First-principles data

Compound, Symmetry, System, Method, Remark, Result
WCl6 on the bare ruthenium (0001) surface, -, 0.99 intact molecules per nm², r2SCAN+rVV10, "at best metastable, as a reacted form is lower in r2SCAN+rVV10", net Bader charge on the adsorbate -1.12 e; work function change on adsorption 0.44 eV; magnitude of the adsorbate's Hirshfeld spin moment 1.13 μB
a-SiO2 (4.1 OH/nm²), -, "RuO4 adsorbed on a full inhibitor layer of butyltrihydroxysilane (bound by Si(nBu)(OH)3 + H* → SiC4H11O2* + H2O; 2.8 per nm²), less one molecule per cell,, slab cell with a surface area of 1.45 nm²", optB88-vdW//r2SCAN+rVV10, not checked against measurements; one patch of a glass that a learned potential made; the slab has a lower form, molecular adsorption energy (negative if bound) -0.74 eV
"Cl2 adsorption complex on hydroxylated rutile SnO2(110) (4.7 terminal OH/nm², 4.7 bridging OH/nm²)", -, 0.78 intact molecules per nm², r2SCAN+rVV10, -, net Bader charge on the adsorbate -0.08 e; vacuum level shift on adsorption 0.23 eV
cadmoselite (CdSe), -, tantalum atom occupying a cadmium lattice site (Ta_{Cd}), r2SCAN+rVV10 with HSE06 band edges, "spin-orbit coupling matters here, and is left out; less sure for a partly filled d or f shell; an unsure finite-size correction", transition level above valence band (+3/+2) 0.67 eV; transition level below conduction band (+3/+2) 0.92 eV
Ta(NMe2)5 adsorbed on amorphous InGaZnO4 with 6.9 OH per nm², -, 0.86 intact molecules per nm², ωB97M-V//r2SCAN+rVV10, "not checked against measurements; one small patch, and a learned potential made the glass; the surface is metastable, as it has a lower form; at best metastable, as a reacted form is lower in r2SCAN+rVV10", adsorption energy (negative if bound) -2.01 eV
gas-phase abstraction Ni(tmeda)Cl2 + OH → Ni(CH3N(CH3)CH2CHN(CH3)CH3)Cl2 + H2O, -, tmeda: tetramethylethylenediamine, ωB97X-D3(BJ), spin-contaminated, "activation entropy at 298 K and 1 bar (from separated reactants, doublet path) -156.8 J/(mol K); zero-point contribution to the activation enthalpy (from separated reactants, doublet path) -1.5 kJ/mol"
NH2(ads) → NH(ads) + H(ads) on Si-terminated Mo3Si(110), -, -, RPBE//rev-vdW-DF2, -, activation barrier from the adsorbed reactant 1.56 eV
amorphous oxide with a metal composition of In:Ga:Zn = 2:3:1, -, "Ga atom (bonded to 4 O at 1.83 to 1.91 Å), quenched sample no. 1, free of defects", r2SCAN with semicore states, such values missed their lab check; a learned potential made the glass, quadrupole coupling C_Q of ⁷¹Ga 22.5 MHz
t-HfO2, -, lead atom occupying a hafnium lattice site (Pb_{Hf}), r2SCAN, this charge state isn't settled, "distance from the Pb atom to its nearest neighbour, O (charge -3) 2.42 Å; displacement of the Pb atom from the lattice site (charge -3) 0.06 Å"
gaseous WFCl4, -, name: tetrachlorofluorotungsten, PBE0-D3(BJ)//ωB97X-D3(BJ), not checked against measurements, vertical ionization energy 8.88 eV; adiabatic ionization energy 8.60 eV; vertical electron affinity 2.86 eV; adiabatic electron affinity 3.12 eV; anion vertical detachment energy 3.44 eV
a-Si3N4 with an areal density of 4.3 per nm² for NH2 and 4.3 per nm² for NH, -, "Mo(C6H6)2 adsorbed on a full inhibitor layer of acetic acid (bound by AcOH + NH2* → C2H3O2* + NH3; 4.3 per nm²), less one molecule per cell,, 1.16 nm² slab cell, gas phase at 10 Pa", transition-state theory on r2SCAN+rVV10, not checked against measurements; a structure isn't fully relaxed; one patch of a glass that a learned potential made; the slab has a lower form; with estimated vibrations, "log10 of the equilibrium fractional coverage by the intact molecule, ignoring reactions (250 °C) -5.4"
"non-polar orthorhombic (Pbcn) HfO2 with Al on 6.25% of the cation sites, compensating vacancies on 1.56% of the O sites and uncompensated vacancies on 1.56% of the O sites", -, "σ = 0, single SQS configuration, Hf30Al2O62", PBEsol, not checked against measurements, shortest edge of the pseudocubic cell 4.895 Å; middle edge of the pseudocubic cell 5.161 Å; longest edge of the pseudocubic cell 5.646 Å
surface reaction Mo(cyclo[CCHCHCHCHCH])_ads → Mo_ads + cyclo[CCHCHCHCHCH]_ads on Mo(111), -, -, r2SCAN+rVV10//rev-vdW-DF2, this method puts whole depositions too far uphill, reaction energy (each species adsorbed separately) 0.70 eV
O-deficient t-Hf0.5Zr0.5O2 (P42/nmc) with 1.56% of O sites vacant and uncompensated, -, "film constrained in plane to the (111) net of the polar phase, biaxially strained by +2%, own lowest-energy orientation, alloy modeled by one Hf16Zr16O63 SQS", r2SCAN+rVV10, "the tetragonal cell is distorted, and is tetragonal only on average", effective coordination number of Hf 6.4; mean bond length of Hf 2.126 Å; effective coordination number of Zr 6.2; mean bond length of Zr 2.138 Å; effective coordination number of O 3.2; mean bond length of O 2.133 Å
reaction AlH(CH3)2* → Al(CH3)2* + H* on Al-terminated θ-CuAl2(001) precovered with 6.8 CH3 per nm², -, lateral cell area: 1.46 nm², rev-vdW-DF2, "this method puts whole depositions too far uphill; the surface itself rearranges; the layer rearranges into a higher form than its reference, and a lower one may exist", reaction energy (each species adsorbed separately) 0.30 eV
zinc-blende SiC, -, "titanium in an interstitial position (Ti_{i}), q = +4, without phonon-carrier scattering", PBEsol (partly with r2SCAN force constants) + T-matrix and Boltzmann transport, "the same calculation in r2SCAN missed its lab check on dopants that give free carriers; the defect's scattering is probably a little low; may not be converged in the phonon mesh; from a small supercell, whose images affect the defect strongly", threshold defect concentration (lowering the lattice thermal conductivity at 300 K by 10%) 4e+18 cm⁻³; threshold defect concentration (lowering the lattice thermal conductivity at 300 K by 50%) 6.5e+19 cm⁻³
gas-phase dissociative electron attachment e⁻ + MoO(acac)2 → Mo(acac)2⁻ (rearranged) + O, -, acac: acetylacetonato, r2SCAN-D4//ωB97X-D3(BJ), not checked against measurements; a ground state's spin is unsure, thermochemical threshold energy at 0 K 5.21 eV
gaseous Cr(OH)2⁺, -, "quartet, cation of: dihydroxochromium", ωB97X-D3(BJ), -, Hirshfeld charge on the Cr atom 1.06 e; Hirshfeld charge on each hydroxo ligand -0.03 e; Hirshfeld spin population on the Cr atom 3.06; Hirshfeld spin population on each hydroxo ligand -0.03
pristine CoSi2(111) terminated by a complete Si–Co–Si triple layer, -, "surface Co atom (bonded to H and 7 Si; 0.5 Å below the adsorbate-free surface's top heavy atom) beside adsorbed atomic H, coverage = 0.91/nm2", PBEsol ΔSCF on r2SCAN+rVV10 geometries, "its lab check passed, but had no case like this", core-level Co 2p3/2 binding-energy shift (relative to the substrate's own line) -0.13 eV
Cu, Fm-3m, "vacancy-mediated jump of one W solute atom into an adjacent vacant Cu site, 2.53 Å hop along (0, 0.5, 0.5) in fractional coordinates", RPBE, not checked against measurements, energy barrier 0.85 eV
interstitial hydrogen in amorphous indium gallium oxide (In:Ga = 1:5), -, "Fermi level at the conduction band minimum (CBM), statistics over 32 possible electron trap sites", r2SCAN, a learned potential made the glass, share of sites whose stable charge is +1 100 %
wurtzite AlN with 8.33% Mg and 8.33% Ti on the cation sublattice, -, "(0001) film, 0% biaxial strain, Al40Mg4Ti4N48 SQS cell, homogeneous polarization switching via the h-BN-like structure", r2SCAN, not checked against measurements, "switching barrier 325.7 meV per formula unit; energy of the reversed state relative to the start, with the dopants left in place 5.8 meV per formula unit; spontaneous polarization (half the charge switched along c) 128.9 μC/cm²"
amorphous SiCN:H with a hydrogen content of 39 at.% (simulation cell Si36N22C28H54), -, "reaction Si-CH3 + H2O → Si-OH + CH4 of one molecule with one Si-CH3 bond, attack at the Si of one SiN2C2 unit, 1.87 Å bond taken as typical, leaving C attached to 3 H and 1 Si at 110°, 111° and 113° to this bond", rev-vdW-DF2 on r2SCAN+rVV10 geometries, the same calculation in r2SCAN+rVV10 missed its lab check on reaction energies; the glass is a bond-switching model, "reaction energy (from the free gas and the empty glass, with the by-product removed to the gas, negative if favourable) -1.08 eV"
gas-phase dissociation GeMe3(NEtMe)⁺ → GeMe3⁺ + NEtMe, -, -, ωB97M-V//ωB97X-D3(BJ), not checked against measurements, dissociation energy at 0 K 2.29 eV
polar tetragonal (P4mm) BaTiO3(001) slab between the (001) faces of two short-circuited iridium electrodes, -, "16 cation planes thick, ending in TiO2 below and BaO above, fcc Ir strained to fit the film, abrupt single-domain model, polarized away from the top interface, at the interface that the polarization points toward", r2SCAN+rVV10, not checked against measurements, distance from the film's outermost cations to the electrode's first plane 1.94 Å; buckling of the electrode's first plane 0.01 Å; Bader charge of the nearer half of the electrode 0.30 e/nm²; mean Bader charge of the film's outermost O -1.16 e; greatest height of the film's O beyond its outermost cations -0.11 Å
single antimony adatom on suspended monolayer WSe2 (1H polytype) without defects, -, TS for passing through the sheet, r2SCAN+rVV10, -, deformation energy of the sheet 8.01 eV
isolated system of one neutral silicon atom and one neutral tellurium atom, -, "lowest-lying state found, central collision (b = 0), energy in the centre-of-mass frame", scalar-relativistic MP2, not checked against measurements, distance of closest approach (at 1 eV) 1.744 Å; distance of closest approach (at 3 eV) 1.688 Å; distance of closest approach (at 10 eV) 1.554 Å; distance of closest approach (at 30 eV) 1.345 Å; distance of closest approach (at 100 eV) 1.049 Å; distance of closest approach (at 300 eV) 0.800 Å
bare Si(001)-2×1, -, "band of the Si-H stretch of SiH bonded to three Si (one mode per cell) at the reacting site after the step SiHCl3(g) → SiCl3* + H* (at the two atoms of one dimer (bare Si and bare Si)), A_cell = 2.4 nm²", rev-vdW-DF2, the product may have lower forms, harmonic wavenumber 2087 cm-1
clean (-111) face of ZrO2 in the monoclinic phase, -, "surface O atom (bonded to 2 Zr, and to C of the adsorbate; 0.1 Å above the adsorbate-free surface's top heavy atom) beside intact adsorbed Mo(CO)6, coverage = 0.75/nm2", PBEsol ΔSCF on r2SCAN+rVV10 geometries, "its lab check passed, but had no case like this", "core-level O 1s binding energy (from the vacuum level of the adsorbate-free surface, calibrated to one measured line) 536.56 eV; core-level O 1s binding-energy shift (relative to the substrate's own line) 1.22 eV"
gaseous Ru(CNMe), -, name: (methyl isocyanide)ruthenium, ωB97X-D3(BJ), -, Hirshfeld charge on the Ru atom 0.09 e; Hirshfeld charge on the methyl isocyanide ligand -0.09 e; Hirshfeld spin population on the Ru atom 1.99; Hirshfeld spin population on the methyl isocyanide ligand 0.01
adsorbed COH on Pt(111), -, -, r2SCAN+rVV10//rev-vdW-DF2, the same calculation in rev-vdW-DF2 missed its lab check, "formation energy (against CH4(g), H2O(g) and H2(g)) 0.83 eV"
interstitial oxygen in amorphous indium gallium oxide (In:Ga = 1:2), -, "at a site where it rests at charge 0 as a peroxide ion, with O bonded to Ga at 1.95 Å, In at 2.31 Å, In at 2.54 Å, and O bonded to In at 2.19 Å, In at 2.22 Å, In at 2.49 Å", DD-PBE0, "a learned potential made the glass; not checked against measurements, and a related check on crystals missed; a single hole may be bound too weakly; one site in one model", transition level below conduction band (0/-1) 1.88 eV; transition level below conduction band (-1/-2) 1.82 eV; transition level above valence band (0/-1) 2.04 eV; transition level above valence band (-1/-2) 2.10 eV